crystal & system & functional & remark & ¹⁷O QCC (C_Q) [MHz] \\
\hline
amorphous InGaZnO$_{4}$ cooled from the melt at 3 K/ps & O atom (bonded to 2 In and 1 Ga; 2.94 Å from the defect) at an O vacancy holding one H (charge +1; as H on metal; the missing O was bonded to 3 In and 1 Zn; nearest metals Zn at 2.0 Å, In at 2.0 Å, In at 2.7 Å, In at 3.1 Å and Ga at 3.3 Å) & LAK on r²SCAN geometries & such values missed their lab check; a learned potential made the glass & 5.11 \\
amorphous Ga2O3 & O atom (bonded to 3 Ga; 3.03 Å from the defect) at interstitial H (charge +1; as a hydroxyl; nearest metals Ga at 2.4 Å, Ga at 2.5 Å, Ga at 2.6 Å, Ga at 2.6 Å and Ga at 2.7 Å) & HSE06 on r²SCAN geometries & such values missed their lab check; a learned potential made the glass & 5.97 \\
amorphous indium gallium zinc oxide with an atomic ratio of In:Ga:Zn = 1:3:2 & O atom (bonded to 2 Ga and 1 Zn at 1.82 to 2.00 Å), sample 3, generated by quenching, no defect introduced & HSE06 on r²SCAN geometries & such values missed their lab check; a learned potential made the glass & 5.07 \\
amorphous In-Ga-Zn oxide (In:Ga:Zn = 1:1:2) & O atom (bonded to 1 In, 1 Ga and 2 Zn at 1.86 to 2.31 Å), defect-free, quenched sample 5 & LAK on r²SCAN geometries & such values missed their lab check; a learned potential made the glass & 3.02 \\
amorphous indium gallium zinc oxide with an atomic ratio of In:Ga:Zn = 2:1:1 & O atom (bonded to 2 In and 1 Zn at 1.90 to 2.15 Å), sample 2, generated by quenching, no defect introduced & LAK on r²SCAN geometries & such values missed their lab check; a learned potential made the glass & 2.29 \\